DFT results

Within r2SCAN, Ti2Ni2GaBi [I-42d] is found to have a Ga 4p orbital occupancy per atom of 2.7, a band center ε_4p − E_VBM of occupied Ga states of -2.15 eV, a Bi 6s orbital occupancy per atom of 1.6, a band center ε_6s − E_VBM of occupied Bi states of -11.79 eV, a Bi 6p orbital occupancy per atom of 3.8 and a band center ε_6p − E_VBM of occupied Bi states of -3.50 eV.

Within r2SCAN+rVV10, NbSe₂S [P2₁/m] is found to have a Nb 4d orbital occupancy per atom of 4.0, a Se 4p orbital occupancy per atom of 4.1, a Se 4p-band center vs. E_F (occupied states) of -3.94 eV, a S 3p orbital occupancy per atom of 4.5 and a S 3p-band center vs. E_F (occupied states) of -4.32 eV.

Within r2SCAN+rVV10, K8AlSb4 [Fd-3m] is found to have a K 3p orbital occupancy per atom of 6.0, a K 3p-band center vs. E_F (occupied states) of -14.63 eV, an Al 3p orbital occupancy per atom of 2.0, a Sb 5s orbital occupancy per atom of 1.7, a Sb 5s-band center vs. E_F (occupied states) of -7.90 eV and a Sb 5p orbital occupancy per atom of 4.4.

MgMn₄GaC₂ [P6̄m2] was studied in r2SCAN, where its Mn 3d orbital occupancy per atom equals 5.6, its Mn 3d-band center vs. E_F (occupied states) equals -2.89 eV, its Ga 4s orbital occupancy per atom equals 1.2, its Ga 4s-band center vs. E_F (occupied states) equals -6.81 eV, its Ga 4p orbital occupancy per atom equals 2.4 and its Ga 4p-band center vs. E_F (occupied states) equals -3.83 eV.

Within r2SCAN+rVV10, HgSn₄Br₈ [C2/m] is found to have a Hg 5d orbital occupancy per atom of 10, a band center ε_5d − E_VBM of occupied Hg states of -4.14 eV, a Sn 5s orbital occupancy per atom of 1.9, a band center ε_5s − E_VBM of occupied Sn states of -4.89 eV, a Sn 5p orbital occupancy per atom of 1.5 and a Br 4p orbital occupancy per atom of 5.3.

Within r2SCAN+rVV10, BaIn₂As [P4mm] is found to have a Ba 5p orbital occupancy per atom of 6.0, a Ba 5p-band center vs. E_F (occupied states) of -13.99 eV, an In 5s orbital occupancy per atom of 1.4, an In 5s-band center vs. E_F (occupied states) of -4.97 eV, an In 5p orbital occupancy per atom of 1.9 and an As 4s orbital occupancy per atom of 1.7.

Ca₃LaIn₄ [R3̄m] was studied in r2SCAN, where its La 5d orbital occupancy per atom equals 2.4, its La 5d-band center vs. E_F (occupied states) equals -2.03 eV, its La 4f orbital occupancy per atom equals 0.1, its La 4f-band center vs. E_F (occupied states) equals -0.91 eV, its In 5s orbital occupancy per atom equals 1.5 and its In 5s-band center vs. E_F (occupied states) equals -5.36 eV.

C₁₀H₁₂CdO₈ [C2/c] was studied in r2SCAN+rVV10, where its Cd 4d orbital occupancy per atom equals 10, its band center ε_4d − E_VBM of occupied Cd states equals -7.41 eV, its H 1s orbital occupancy per atom equals 0.6, its band center ε_1s − E_VBM of occupied H states equals -6.63 eV, its C 2p orbital occupancy per atom equals 2.5 and its band center ε_2p − E_VBM of occupied C states equals -5.70 eV.

Within r2SCAN, BaAg₂SnGe [P4/nmm] is found to have a Ba 5p orbital occupancy per atom of 6.0, a Ba 5p-band center vs. E_F (occupied states) of -13.50 eV, an Ag 4d orbital occupancy per atom of 9.8, an Ag 4d-band center vs. E_F (occupied states) of -4.98 eV, a Sn 5s orbital occupancy per atom of 1.6 and a Sn 5s-band center vs. E_F (occupied states) of -7.07 eV.

PrPtSn [Pnma] was studied in r2SCAN, where its Sn 5p orbital occupancy per atom equals 2.8 and its Sn 5p-band center vs. E_F (occupied states) equals -2.77 eV.

Rb₂Au₂TiS₄ [P4₂/mcm] was studied in r2SCAN+rVV10, where its S 3p orbital occupancy per atom equals 4.8 and its band center ε_3p − E_VBM of occupied S states equals -3.39 eV.

Co₃Al₄ [R3̄m] was studied in r2SCAN, where its Co 3d orbital occupancy per atom equals 8.0, its Co 3d-band center vs. E_F (occupied states) equals -2.42 eV, its Al 3p orbital occupancy per atom equals 2.3 and its Al 3p-band center vs. E_F (occupied states) equals -4.56 eV.

Within r2SCAN, PrMn₂Ge₂ [I4/mmm] is found to have a Ge 4p orbital occupancy per atom of 3.3 and a Ge 4p-band center vs. E_F (occupied states) of -3.05 eV.

Hf2BC [Cmcm] was studied in r2SCAN, where its Hf 5d orbital occupancy per atom equals 2.9, its B 2p orbital occupancy per atom equals 2.6, its B 2p-band center vs. E_F (occupied states) equals -3.48 eV, its C 2p orbital occupancy per atom equals 3.4 and its C 2p-band center vs. E_F (occupied states) equals -3.11 eV.

Within r2SCAN+rVV10, CsTl₂LaI₆ [R3] is found to have a La 4f orbital occupancy per atom of 0.2, a band center ε_4f − E_VBM of occupied La states of -1.09 eV, an I 5p orbital occupancy per atom of 5.4 and a band center ε_5p − E_VBM of occupied I states of -1.47 eV.

Within r2SCAN+rVV10, BaCaCdBi₂ [Cmc2₁] is found to have a Ba 5p orbital occupancy per atom of 6.0, a band center ε_5p − E_VBM of occupied Ba states of -14.11 eV, a Cd 4d orbital occupancy per atom of 10, a band center ε_4d − E_VBM of occupied Cd states of -9.10 eV, a Bi 6s orbital occupancy per atom of 1.8 and a band center ε_6s − E_VBM of occupied Bi states of -10.67 eV.

RbK₃(SeO₃)₂ [P3̄] was studied in r2SCAN, where its O 2p orbital occupancy per atom equals 5.0 and its band center ε_2p − E_VBM of occupied O states equals -1.98 eV.

Within r2SCAN, CaGd₄O₇ [P1̄] is found to have a Gd 5d orbital occupancy per atom of 1.2, a band center ε_5d − E_VBM of occupied Gd states of -2.12 eV, a Gd 4f orbital occupancy per atom of 7.1, a band center ε_4f − E_VBM of occupied Gd states of -2.09 eV, an O 2p orbital occupancy per atom of 4.9 and a band center ε_2p − E_VBM of occupied O states of -1.56 eV.

Ba₇PdBi₂O₂ [I4/mmm] was studied in r2SCAN+rVV10, where its Bi 6p orbital occupancy per atom equals 4.8, its Bi 6p-band center vs. E_F (occupied states) equals -2.02 eV, its O 2p orbital occupancy per atom equals 5.3 and its O 2p-band center vs. E_F (occupied states) equals -4.10 eV.

CsK3Na2Bi2 [P3m1] was studied in r2SCAN+rVV10, where its Bi 6p orbital occupancy per atom equals 4.7 and its band center ε_6p − E_VBM of occupied Bi states equals -0.53 eV.

BaZn(TeO3)Cl2 [Pnma] was studied in r2SCAN, where its Ba 5p orbital occupancy per atom equals 6.0, its band center ε_5p − E_VBM of occupied Ba states equals -10.37 eV, its Zn 3d orbital occupancy per atom equals 9.9, its band center ε_3d − E_VBM of occupied Zn states equals -4.40 eV, its Te 5s orbital occupancy per atom equals 1.3 and its band center ε_5s − E_VBM of occupied Te states equals -7.84 eV.

LaPdZn₂Al [Imm2] was studied in r2SCAN, where its La 5d orbital occupancy per atom equals 2.3, its La 5d-band center vs. E_F (occupied states) equals -2.16 eV, its La 4f orbital occupancy per atom equals 0.2, its La 4f-band center vs. E_F (occupied states) equals -1.54 eV, its Pd 4d orbital occupancy per atom equals 9.4 and its Pd 4d-band center vs. E_F (occupied states) equals -3.44 eV.

Cs₃Pb₄F₁₂ [Im3̄m] was studied in r2SCAN, where its Cs 5p orbital occupancy per atom equals 5.9, its Cs 5p-band center vs. E_F (occupied states) equals -7.00 eV, its Pb 6s orbital occupancy per atom equals 1.8, its Pb 6s-band center vs. E_F (occupied states) equals -5.19 eV, its Pb 6p orbital occupancy per atom equals 0.7 and its Pb 6p-band center vs. E_F (occupied states) equals -4.24 eV.

Pr₃Mn₂Sb₃O₁₄ [R3̄m] was studied in r2SCAN+U, where its Pr 5d orbital occupancy per atom equals 1.2, its band center ε_5d − E_VBM of occupied Pr states equals -3.97 eV, its Mn 3d orbital occupancy per atom equals 5.1, its band center ε_3d − E_VBM of occupied Mn states equals -2.71 eV, its Sb 5s orbital occupancy per atom equals 0.7 and its band center ε_5s − E_VBM of occupied Sb states equals -9.42 eV.

SrCuAsSe₃ [P2₁/m] was studied in r2SCAN, where its Cu 3d orbital occupancy per atom equals 9.8, its band center ε_3d − E_VBM of occupied Cu states equals -2.16 eV, its As 4s orbital occupancy per atom equals 2.0, its band center ε_4s − E_VBM of occupied As states equals -10.89 eV, its As 4p orbital occupancy per atom equals 2.6 and its Se 4p orbital occupancy per atom equals 4.8.

Ag₄TeS [Imma] was studied in r2SCAN, where its Ag 4d orbital occupancy per atom equals 9.9, its Ag 4d-band center vs. E_F (occupied states) equals -4.29 eV, its Te 5s orbital occupancy per atom equals 1.8, its Te 5s-band center vs. E_F (occupied states) equals -11.91 eV, its Te 5p orbital occupancy per atom equals 4.8 and its Te 5p-band center vs. E_F (occupied states) equals -3.28 eV.

Mn₃Ir [P4/mmm] was studied in r2SCAN, where its Mn 3d orbital occupancy per atom equals 5.6, its Mn 3d-band center vs. E_F (occupied states) equals -3.26 eV, its Ir 5d orbital occupancy per atom equals 8.2 and its Ir 5d-band center vs. E_F (occupied states) equals -3.11 eV.

Within r2SCAN+rVV10, C₁₈H₁₂N₆NiS₄ [P1̄] is found to have a H 1s orbital occupancy per atom of 0.6, a band center ε_1s − E_VBM of occupied H states of -7.62 eV, a S 3p orbital occupancy per atom of 4.3 and a band center ε_3p − E_VBM of occupied S states of -3.57 eV.

Within r2SCAN, Li4Al3Ge3O12Br [P-43n] is found to have an O 2p orbital occupancy per atom of 5.2, a band center ε_2p − E_VBM of occupied O states of -2.47 eV, a Br 4p orbital occupancy per atom of 5.7 and a band center ε_4p − E_VBM of occupied Br states of -0.04 eV.

Sc₅MgAs₆ [C2/m] was studied in r2SCAN, where its Sc 3d orbital occupancy per atom equals 1.7, its As 4s orbital occupancy per atom equals 1.6, its As 4s-band center vs. E_F (occupied states) equals -10.14 eV, its As 4p orbital occupancy per atom equals 4.2 and its As 4p-band center vs. E_F (occupied states) equals -2.04 eV.

Within r2SCAN, BaZnGe [P6₃/mmc] is found to have a Ge 4p orbital occupancy per atom of 4.2 and a Ge 4p-band center vs. E_F (occupied states) of -1.76 eV.

Within r2SCAN, PtAu₁₄Zn [Amm2] is found to have a Pt 5d orbital occupancy per atom of 9.2, a Pt 5d-band center vs. E_F (occupied states) of -2.56 eV, an Au 5d orbital occupancy per atom of 9.8, an Au 5d-band center vs. E_F (occupied states) of -4.29 eV, a Zn 3d orbital occupancy per atom of 10 and a Zn 3d-band center vs. E_F (occupied states) of -7.50 eV.